Crystal & Case & Functional & Remark & Hydrogen–hydrogen bond length in the adsorbate [Å] \\
\hline
H2 adsorbed on Ir(111) precovered with 15.5 Zn per nm² & 1.03 nm² cell & rev-vdW-DF2 & - & 0.75 \\
H2 adsorbed on Al-terminated RuAl(100) & - & rev-vdW-DF2 & - & 0.75 \\
H2 adsorbed on Si-terminated tetragonal MoSi2(112) precovered with 3.2 CH per nm² & 1.24 nm² cell & rev-vdW-DF2 & - & 0.75 \\
H₂ on the Al/Sc-terminated (111) surface of Al₃Sc at an initial N coverage of 13.8 atoms nm⁻² & 1.16 nm² cell & rev-vdW-DF2 & the surface itself rearranges; the layer rearranges into a lower form than its reference; the layer is metastable & 0.75 \\